{"formula": "Ti₃TaAl₂C₂", "sg": "P3m1", "case": "(11-20)-oriented surface, 7.6 Å thick film", "xc": "DFT-PBEsol", "density of states within about 0.2 eV of the Fermi energy [states/eV per atom]": 0.695}
{"formula": "ScTiNi", "sg": "Pnma", "case": "(001)-oriented surface, 3.7 Å thick film", "xc": "r²SCAN+rVV10", "density of states within about 0.2 eV of the Fermi energy [states/eV per atom]": 1.453}
{"formula": "SbSe2", "sg": "R-3m", "case": "sheet, 2 layers", "xc": "rVV10", "density of states within about 0.2 eV of the Fermi energy [states/eV per atom]": 0.728}
{"formula": "BaAl₂Sn₂", "sg": "I4/mmm", "case": "(100)-oriented surface, 9.3 Å thick film", "xc": "DFT-PBEsol", "remark": "doubtful", "density of states within about 0.2 eV of the Fermi energy [states/eV per atom]": 0.481}
{"formula": "CuAl₈", "sg": "I4/mmm", "xc": "DFT-PBEsol", "density of states within about 0.2 eV of the Fermi energy [states/eV per atom]": 0.323, "arithmetic mean of the Voigt and Reuss shear moduli [GPa]": 46.88, "Hill Young's modulus EH [GPa]": 120.0, "C11 [GPa]": 158.0, "C12 [GPa]": 58.72, "C13 [GPa]": 57.99}
{"formula": "ordered YTe₀.₅Se₀.₅", "sg": "P4mm", "xc": "DFT-r2SCAN", "density of states within about 0.2 eV of the Fermi energy [states/eV per atom]": 0.460, "average Fermi velocity [10⁵ m/s]": 5.455}
{"formula": "Ni₃CuAl₂", "sg": "P4/mmm", "xc": "DFT-r2SCAN", "density of states within about 0.2 eV of the Fermi energy [states/eV per atom]": 0.494}
{"formula": "VCr₅", "sg": "Cmmm", "xc": "DFT-PBEsol", "density of states within about 0.2 eV of the Fermi energy [states/eV per atom]": 0.561, "arithmetic mean of the Voigt and Reuss shear moduli [GPa]": 122.5, "Hill Young's modulus EH [GPa]": 319.1, "isotropic Poisson ratio (VRH)": 0.302, "polycrystalline P-wave velocity [km s⁻¹]": 7.561, "polycrystalline transverse sound velocity [km s⁻¹]": 4.028}
{"formula": "Hf₄AlP", "sg": "I422", "case": "(100)-oriented surface, 16.3 Å thick film", "xc": "DFT-PBEsol", "density of states within about 0.2 eV of the Fermi energy [states/eV per atom]": 0.544}
{"formula": "Rb₂KAs", "sg": "P6₃/mmc", "case": "(11-20)-oriented surface, 14.6 Å thick film", "xc": "DFT-PBEsol", "density of states within about 0.2 eV of the Fermi energy [states/eV per atom]": 0.718}
{"formula": "Ba3Sr2Pt", "case": "(100) film, about 9 Å thick (on the ordered crystal's own axes), with Rb for the outermost Ba", "xc": "DFT-HSE06", "density of states within about 0.2 eV of the Fermi energy [states/eV per atom]": 0.726}
{"formula": "Zr₂TiC₂", "sg": "C2/m", "xc": "r²SCAN+SOC", "density of states within about 0.2 eV of the Fermi energy [states/eV per atom]": 0.376}
{"formula": "SrIr₂SnSb", "sg": "P4/nmm", "xc": "r²SCAN+SOC", "density of states within about 0.2 eV of the Fermi energy [states/eV per atom]": 0.540}
{"formula": "ZrTiMo₂C₄", "sg": "C2/m", "case": "(010)-oriented surface, 6.2 Å thick film", "xc": "DFT (LDA)", "density of states within about 0.2 eV of the Fermi energy [states/eV per atom]": 0.551}
{"formula": "tungsten(IV) oxide (WO₂)", "sg": "Fm-3m", "case": "(110)-oriented surface, 13.8 Å thick film", "xc": "DFT-PBEsol", "density of states within about 0.2 eV of the Fermi energy [states/eV per atom]": 0.646}
{"formula": "YZrBi", "sg": "I4/mmm", "case": "(100)-oriented surface, 8.5 Å thick film", "xc": "HSE03+SOC", "density of states within about 0.2 eV of the Fermi energy [states/eV per atom]": 1.110}